DFT results

When ZnCd2Mg3Se6 (P1, No. 1) (Cm order with 50% unlike pairs) is calculated with LDA (remark: doubtful: it includes the strain energy of another functional's geometry), the relative energy taking the Cm atomic ordering with 40% unlike-species pairs as zero is -1.764 meV/atom.